Simulation summary

When the Al(N(CH3)2)F fragment adsorbed on the aluminum-terminated (100) surface of NiAl is calculated with rev-vdW-DF2, the nearest-neighbor distance from adsorbate Al to surface Al is 2.66 Å, the closest N(ads)–Al(surf) contact is 1.99 Å, the d_Al–N of the adsorbed species is 1.99 Å, the d_C–N of the adsorbed species is 1.49 Å and the d_Al–F of the adsorbed species is 1.69 Å.
We ran rev-vdW-DF2 on AlClI3 adsorbate on Ni2Al3(10-11), Al-terminated (remark: an adsorbate has partly split; some starts fell apart, so it may be short-lived) and found that its nearest-neighbor distance from adsorbate Al to surface Al is 2.49 Å, its closest Cl(ads)–Al(surf) contact is 2.45 Å, its closest I(ads)–Al(surf) contact is 2.67 Å, its d_Al–Cl of the adsorbed species is 2.36 Å and its maximum Al-I bond length within the adsorbate is 3.19 Å.